Computed values

Calculations on the initial uptake of tetrakis(dimethylamido)molybdenum after the inhibitor bis(dimethylamino)dimethylsilane (100 Pa; a layer with a one-molecule gap in each cell wherever it stays) on bare W(110) versus amorphous Si3N4 with 4.3 NH2 and 4.3 NH per nm² (precursor at 10 Pa) with transition-state theory on r2SCAN+rVV10 (no better than guessing on published processes) (remark: this method missed its lab check on sticking probabilities; first steps on ideal surfaces, not a film's selectivity; one patch of a glass that a learned potential made; the reference surface relaxed to a lower form; the slab has a lower form; this approach missed its lab check on selectivity; uptake on W(110) may be too high) yield a log10 of the uptake selectivity for W(110) over Si3N4 (ratio of rates) at 150 °C of 5.5, a log10 of the uptake selectivity for W(110) over Si3N4 (ratio of rates) at 250 °C of 5.7 and a log10 of the uptake selectivity for W(110) over Si3N4 (ratio of rates) at 350 °C of 5.9.